Simulation summary

According to r²SCAN, NaZn7O8 in Fmm2, #42 (close pair) has a shortest distance between the two Na atoms of 3.246 Å.